Computed values

Mo (1 1 0) (space group Im-3m), t_film = 8.9 Å / PBEsol / density of electronic states g(E) within roughly 0.2 eV on either side of the Fermi level 0.937 states/eV per atom